Cs2ZnGeS4 (C2)
functional: DFT-r2SCAN
net spin moment: 0.0 Bohr magnetons per atom

B1 holmium monoselenide
functional: DFT-r2SCAN
remark: 4f moments left out
net spin moment: 0.0 Bohr magnetons per atom

Ba3La2Sb3 (P63/mcm)
functional: DFT-r2SCAN
net spin moment: 0.0 Bohr magnetons per atom

KSn30MoSe32 (P1)
functional: r2SCAN+rVV10
remark: the magnetic order is undecided
net spin moment: 0.0 Bohr magnetons per atom

triclinic Bi4GaGe4O14(AsO4) (P-1, No. 2)
functional: r2SCANh
net spin moment: 0.0 Bohr magnetons per atom

In3GaSe3 (Pnnm)
functional: DFT-HSE06
net spin moment: 0.0 Bohr magnetons per atom

monoclinic YSc3Hf5Ge8Se24 (Cm, No. 8)
functional: DFT-r2SCAN
net spin moment: 0.0 Bohr magnetons per atom

tetragonal Fe2MnGa (P4/nmm, No. 129)
functional: DFT-r2SCAN
net spin moment: 2.2 Bohr magnetons per atom

monoclinic Hg4GeTe5 (P21, No. 4)
functional: r2SCAN+rVV10
net spin moment: 0.0 Bohr magnetons per atom

monoclinic Ti2Ge3Si (C2, No. 5)
functional: DFT-r2SCAN
net spin moment: 0.0 Bohr magnetons per atom

tetragonal IrMo2O6 (P42/mnm, No. 136)
functional: DFT-r2SCAN
net spin moment: 0.1 Bohr magnetons per atom

1T-niobium ditelluride
functional: optB86b-vdW
net spin moment: 0.0 Bohr magnetons per atom

triclinic Y7TiGeW7O32 (P1, No. 1)
functional: r2SCAN+U
remark: the magnetic order is undecided
net spin moment: 0.1 Bohr magnetons per atom

monoclinic KNaLa2V2O8 (P21/m, No. 11)
functional: DFT-r2SCAN
remark: the magnetic order is undecided
net spin moment: 0.1 Bohr magnetons per atom

rhombohedral CsScZr2N4 (R-3m, No. 166)
functional: DFT-r2SCAN
net spin moment: 0.0 Bohr magnetons per atom

monoclinic Ti2FeSi2 (C2/m, No. 12)
functional: DFT-r2SCAN
net spin moment: 0.0 Bohr magnetons per atom